DFT results

1. MgCp2 adsorbed on amorphous SiO2 with 4.1 Si-CH3 per nm², adsorbed as the whole molecule, 0.69 per square nanometre: ωB97M-V//r2SCAN+rVV10 (remark: not checked against measurements; one small patch, and a learned potential made the glass) adsorption energy (negative if bound) -0.60 eV
2. TaF5 adsorbed on bare Si(100), with buckled dimers (p(2×2)), coverage 0.85 per nm², intact: rev-vdW-DF2//r2SCAN+rVV10 (remark: the same calculation in r2SCAN+rVV10 missed its lab check; partly dissociated, with a bond stretched by over 18%; counts from the monomer, though the vapour can be largely dimers) adsorption energy (negative if bound) -1.51 eV
3. Mo(C6H6)2 adsorbed on Mo(321): rev-vdW-DF2 (remark: this method missed its lab check) adsorption energy (negative if bound) -4.84 eV, formation energy (against Mo(s), CH4(g) and H2(g)) 9.38 eV
4. SiF2(CH3)2_ads on ruthenium (0001): optB88-vdW//rev-vdW-DF2 (remark: the same calculation in rev-vdW-DF2 missed its lab check) adsorption energy (negative if bound) -0.50 eV, formation energy (against CH4(g), SiH4(g), HF(g) and H2(g)) -2.94 eV
5. isobutene adsorbed on hydroxylated α-Al2O3(0001), with 15.3 bridging OH per nm², coverage 0.73 per nm², intact: r2SCAN+rVV10 (remark: not checked against measurements) adsorption energy (negative if bound) -0.51 eV
6. HNEtMe adsorbed on fluorinated monoclinic HfO2(-111), with 18.3 F per nm², adsorbed as the whole molecule, 0.76 per square nanometre: ωB97M-V//r2SCAN+rVV10 (remark: not checked against measurements; the surface is metastable, as it has a lower form; a bond of the surface opens) adsorption energy (negative if bound) -1.59 eV
7. O2 on the Si-terminated tetragonal MoSi2(112) surface at an initial O coverage of 12.1 atoms/nm², cell cross-section 1.24 nm^2: RPBE//rev-vdW-DF2 (remark: the same calculation in rev-vdW-DF2 missed its lab check on clean surfaces; the surface itself rearranges; it may split as it lands; the layer has a lower arrangement that the search missed; may include a further rebuilding of the surface) adsorption energy (negative if bound) -2.12 eV